Simulation summary

According to GGA-PBEsol, the (001) surface of FeAl (space group Imma) (12.3 Å film) has a magnetic moment of 0.90 μB/atom.